crystal  symmetry  functional  IP (G0W0) [eV]  electron affinity χ of the lowest-energy surface from G_0W_0 [eV]
(01-12)-oriented delafossite CoAgO2 surface  R-3m  band alignment in G0W0 (on r2SCAN's bands)  5.50  3.97